Simulation summary

subsurface N_i in Pt(111) (2.1 × 10¹⁴ N atoms/cm², most stable position down to a depth of 2.15 Å) was studied in rev-vdW-DF2, where its height of N above the clean surface's top atoms equals -0.26 Å, its distance from N to the nearest Pt equals 1.92 Å and its Bader charge of N equals -0.64 e.
subsurface N_i in Ir(111) (nitrogen overlayer of 5.2 atoms/nm² (3 per cell), most loosely bound atom at its most stable interstitial site within a depth of 2.15 Å, others left adsorbed) was studied in rev-vdW-DF2, where its height of N above the clean surface's top atoms equals -0.44 Å, its distance from N to the nearest Ir equals 1.92 Å, its distance from N to the nearest other N of the layer equals 3.43 Å and its Bader charge of N equals -0.81 e.
the transition state for N diffusion into Al-terminated Al3Ta(110) (1.4 N atoms per nm², between the lowest-energy site up to 2.15 Å below the surface and the lowest-energy site 2.15–4.3 Å below it) was studied in rev-vdW-DF2, where its height of N above the clean surface's top atoms equals -2.66 Å, its distance from N to the nearest Al equals 1.80 Å, its distance from N to the nearest Ta equals 2.14 Å and its Bader charge of N equals -2.20 e.
Within rev-vdW-DF2, subsurface N_i in Cu(100) (1.7 × 10¹⁴ N atoms/cm², most stable position down to a depth of 2.15 Å) is found to have a height of N above the clean surface's top atoms of -1.64 Å, a distance from N to the nearest Cu of 1.92 Å and a Bader charge of N of -1.09 e.
one N-for-Si substitution 0.4 Å deep in ZrSi2(021) with Si termination (axes c < a < b, N relaxes off the site) was studied in rev-vdW-DF2, where its height of N above the clean surface's top atoms equals 0.08 Å, its displacement of N from the lattice site equals 2.22 Å, its distance from N to the nearest Si equals 1.76 Å, its distance from N to the nearest Zr equals 2.13 Å, its Bader charge of N equals -1.74 e and its largest displacement of a host atom equals 0.18 Å.
one N-for-Si substitution 0.4 Å deep in TaSi2(10-12) with Si termination (optimized geometry has N off its nominal site) was studied in rev-vdW-DF2, where its height of N above the clean surface's top atoms equals -0.19 Å, its displacement of N from the lattice site equals 1.55 Å, its distance from N to the nearest Ta equals 1.93 Å, its Bader charge of N equals -1.16 e and its largest displacement of a host atom equals 0.20 Å.
nitrogen incorporated at one Si lattice site 2.5 Å beneath the Si-terminated (112) surface of MoSi2 (tetragonal) was studied in rev-vdW-DF2 (remark: metastable, as a structure with a displaced host atom lies lower), where its height of N above the clean surface's top atoms equals -2.80 Å, its displacement of N from the lattice site equals 0.63 Å, its distance from N to the nearest Si equals 1.83 Å, its distance from N to the nearest Mo equals 2.21 Å, its Bader charge of N equals -1.64 e and its largest displacement of a host atom equals 1.12 Å.
N in place of one Al atom 5.8 Å below the Al-terminated RuAl(100) surface (N relaxes off the site) was studied in rev-vdW-DF2, where its height of N above the clean surface's top atoms equals -5.79 Å, its displacement of N from the lattice site equals 1.32 Å, its distance from N to the nearest Al equals 1.98 Å, its distance from N to the nearest Ru equals 2.01 Å, its Bader charge of N equals -1.15 e and its largest displacement of a host atom equals 0.30 Å.
Within rev-vdW-DF2, one N-for-Al substitution 1.1 Å deep in Al3Ti(110) with Al termination (optimized geometry has N off its nominal site) (remark: metastable, as a structure with a displaced host atom lies lower) is found to have a height of N above the clean surface's top atoms of -2.63 Å, a displacement of N from the lattice site of 2.09 Å, a distance from N to the nearest Al of 1.97 Å, a distance from N to the nearest Ti of 1.97 Å, a Bader charge of N of -2.12 e and a largest displacement of a host atom of 0.23 Å.
Within rev-vdW-DF2, Si/Ti-terminated TiSi(210) with one Ti atom 0.4 Å below the surface replaced by N (axes b < c < a, N relaxes off the site) is found to have a height of N above the clean surface's top atoms of -1.55 Å, a displacement of N from the lattice site of 1.64 Å, a distance from N to the nearest Si of 1.92 Å, a distance from N to the nearest Ti of 2.00 Å, a Bader charge of N of -1.87 e and a largest displacement of a host atom of 0.37 Å.
subsurface N_i in Rh(111) (nitrogen overlayer of 10.6 atoms/nm² (6 per cell), most loosely bound atom at its most stable interstitial site within a depth of 2.15 Å, others left adsorbed) was studied in rev-vdW-DF2, where its height of N above the clean surface's top atoms equals -1.17 Å, its distance from N to the nearest Rh equals 1.89 Å, its distance from N to the nearest other N of the layer equals 3.17 Å and its Bader charge of N equals -0.72 e.
Within rev-vdW-DF2, the C54-TiSi2(111) slab with one N atom substituted at the Ti site 1.0 Å below its Si-terminated surface (lattice constants ordered a < b < c, nitrogen displaced from the site upon relaxation) (remark: the clean surface is partly reconstructed) is found to have a height of N above the clean surface's top atoms of -0.04 Å, a displacement of N from the lattice site of 2.16 Å, a distance from N to the nearest Si of 1.72 Å, a distance from N to the nearest Ti of 2.05 Å, a Bader charge of N of -1.97 e and a largest displacement of a host atom of 0.44 Å.
Within rev-vdW-DF2, N occupying a single Al vacancy 5.5 Å below the γ-TiAl(110) surface with Al termination (4-atom cell indexing, off-site relaxation of N) is found to have a height of N above the clean surface's top atoms of -5.52 Å, a displacement of N from the lattice site of 2.16 Å, a distance from N to the nearest Al of 1.97 Å, a distance from N to the nearest Ti of 2.01 Å, a Bader charge of N of -1.91 e and a largest displacement of a host atom of 0.07 Å.
Within rev-vdW-DF2, atomic nitrogen occupying a subsurface interstice of aluminum/scandium-terminated Al3Sc(111) (1.1 × 10¹⁴ N atoms/cm², most stable position in the 2.15–4.3 Å depth range) is found to have a height of N above the clean surface's top atoms of -3.69 Å, a distance from N to the nearest Al of 2.04 Å, a distance from N to the nearest Sc of 2.13 Å and a Bader charge of N of -2.50 e.
Within rev-vdW-DF2, a single N_Al defect in the first atomic layer of RhAl(110) (Al/Rh termination) (optimized geometry has N off its nominal site) (remark: metastable, as the impurity lies lower away from the site) is found to have a height of N above the clean surface's top atoms of 0.26 Å, a displacement of N from the lattice site of 1.43 Å, a distance from N to the nearest Al of 1.88 Å, a distance from N to the nearest Rh of 2.03 Å, a Bader charge of N of -1.19 e and a largest displacement of a host atom of 0.30 Å.
subsurface N_i in Al(111) (2.0 × 10¹⁴ N atoms/cm², most stable position down to a depth of 2.15 Å) was studied in rev-vdW-DF2, where its height of N above the clean surface's top atoms equals -1.67 Å, its distance from N to the nearest Al equals 1.89 Å and its Bader charge of N equals -2.38 e.